GeSSe, 2D form, -2% biaxial strain in its plane / HSE06+D3(BJ) (remark: doubtful) / ionisation energy: 5.99 eV
VOCl, sheet, -2% biaxial strain in its plane / r2SCAN+rVV10 / ionisation energy: 5.67 eV
platinum(IV) selenide, 2D form, +3% biaxial strain in its plane / PBE+SOC / ionisation energy: 5.61 eV
BiSbTe₃, 2D form / DFT-PBEsol / ionisation energy: 5.16 eV
boron nitride, 2D form, +1% biaxial strain in its plane / DFT (r2SCAN) / ionisation energy: 6.07 eV
platinum cadmium selenide Pt₃CdSe₄, 2D form / DFT-PBE (remark: doubtful) / ionisation energy: 5.56 eV
Sb2SeTe2, sheet, +3% uniaxial strain along a shortest lattice vector, other dimensions held / DFT (r2SCAN) / ionisation energy: 5.24 eV
GeSb₂S₄, 2D form, +0.5% biaxial strain in its plane / HSE06@PBE (remark: doubtful: the step to a band edge, which was taken from another method's bands, may not hold here) / ionisation energy: 6.34 eV
MnSb₂F₁₂, 2D form, +1.5% uniaxial strain in its plane, at right angles to a shortest lattice vector, other dimensions held / DFT-PBEsol / ionisation energy: 7.93 eV
Bi₂SSeTe, 2D form / PBE+D3 (remark: doubtful) / ionisation energy: 6.14 eV
Sb4S3Se3, sheet, -1% biaxial strain in its plane / DFT (LDA) (remark: doubtful) / ionisation energy: 5.51 eV
ScSbSeTe2, sheet / hybrid DFT (HSE06) (remark: doubtful) / ionisation energy: 6.05 eV
TeI, sheet / WC / ionisation energy: 5.37 eV
tantalum rhodium telluride TaRhTe₄, 2D form / DFT-PBE / ionisation energy: 4.44 eV
silver indium iodide AgInI₂, 2D form, +1.6% uniaxial strain along a shortest lattice vector, other dimensions held / DFT-PBE / ionisation energy: 5.63 eV
Bi₃SbTe₆, 2D form / hybrid DFT (HSE06) / ionisation energy: 5.53 eV